GdPt (Pnma)
functional: PBE
D_calc: 12.74 g/cm³
cohesive energy (E_coh): 5.83 eV per atom
total density of states (TDOS) at EF: 0.65 per eV per atom